Simulation summary

compound, symmetry, system, theory, remark, result
S₈TaV₂W, "P3m1, no. 156", -, r²SCAN+rVV10, -, magnetic moment 0.21 μ_B/atom
B₂NP, "P3m1, no. 156", -, N12, doubtful, εs 10.1
AuGaSc₂, "Fm3̄m, no. 225", -, DFT (LDA), -, average DOS within approximately ±0.2 eV of the Fermi level 0.924 states/eV per atom
CuPSiTi, "P4/nmm, no. 129", cell parameters taken from ZrCuSiP, DFT (LDA), -, average DOS within approximately ±0.2 eV of the Fermi level 0.276 states/eV per atom